{"formula": "HMg14N28W14", "sg": "P-6", "xc": "r²SCAN", "magnetization M [μB per atom]": 0.0}
{"formula": "Zr3Pb2C2", "sg": "R-3m", "case": "(0001) surface", "xc": "r²SCAN", "r2SCAN E_ads(H2O, molecular) [eV]": -0.10}
{"formula": "Co3LiO6", "sg": "C2/m", "xc": "r²SCAN", "bulk modulus B0 [GPa]": 86}
{"formula": "GaMnN4Rb2", "sg": "P2/c", "xc": "r²SCAN", "E_form [eV atom⁻¹]": 0.0}